First-principles data

At the DFT-r2SCAN level, CoAlS3 (No. 62) shows a density of 3.22 g cm⁻³, a formation energy ΔEcp relative to the most competing phases of 60 meV per atom and a cohesive energy (E_coh) of 4.26 eV/atom.
According to r2SCAN+DMFT at 600 K with a fixed double counting, paramagnetic, Ba3La2V5O15 (No. 123) (double counting: fixed, bands: r2scan, kelvin: 600) has a DMFT bandgap Eg in the PM phase of 0.0 eV, a maximum single-axis long-lived local moment of the paramagnetic phase from DMFT of 0.92 μB and a largest DMFT instantaneous local moment m_inst along the spin quantisation axis of 1.77 μB.
According to DFT-r2SCAN, Nb5Co4Ge (P2/c) has a density of 8.93 g cm⁻³, a formation energy ΔEcp relative to the most competing phases of 52 meV per atom, a cohesive energy (E_coh) of 5.69 eV/atom and a D(EF) of 0.78 per eV per atom.
At the DFT-r2SCAN level, Ru3Pt3Ga (No. 1) shows a density of 15.61 g cm⁻³, a formation energy ΔEcp relative to the most competing phases of 80 meV per atom, a cohesive energy (E_coh) of 5.73 eV/atom and a D(EF) of 0.69 per eV per atom.
According to DFT-r2SCAN, ThMn3Al2 (No. 191) has a formation energy per atom of -0.2 eV/atom.
According to DFT-r2SCAN, Sr2LaGaS5 (No. 68) has a formation energy per atom of -2.0 eV/atom.
At the DFT-r2SCAN level, Y2MgO4 (No. 62) shows a mean atomic volume of 14 Å^3/atom.
At the r2SCAN+U level, CoScZrO5 (No. 4) shows a formation energy per atom of -2.9 eV/atom.